wurtzite InN (P63mc), W on In's site by DD-RSH-CAM => distance from the W atom to its nearest neighbour, N (charge +3) 1.87 Å, displacement of the W atom from the lattice site (charge +3) 0.01 Å